Calculations on the reaction O-GaMe2* + tBuOH → O-GaMe(OtBu)* + CH4 (co-reactant's ligand exchange; following O-H* + GaMe3 → O-GaMe2* + CH4; the grafted Ga is bonded to one O and one OH of the surface) on (101)-oriented alpha-cristobalite SiO$_{2}$ with a silanol number of 4.9 OH/nm2 (all single silanols) (lateral cell size 1.63 nm²) with HSE06-D3(BJ)//r²SCAN+rVV10 yield a calculated thin-slab band gap including surface states before the reaction of 6.05 eV, a position of the slab's highest filled level on the vacuum scale prior to the reaction step of -7.37 eV, a vacuum-referenced LUMO level of the slab prior to the reaction of -1.32 eV, a calculated gap between the highest occupied and lowest unoccupied levels of the thin slab at the transition state (surface states included) of 6.74 eV, a calculated HOMO–LUMO gap of the thin slab after reaction (including surface states, any gaseous by-product removed) of 6.92 eV and a vacuum-aligned highest occupied eigenvalue of the slab in the final state without any gas-phase product of -7.93 eV.